Q: What does r2SCAN give for the (100) surface of Ca2Mg2As3 (space group C2/m) (ending in Ca over As, from the bulk band edges)?
A: The electron affinity is 1.62 eV.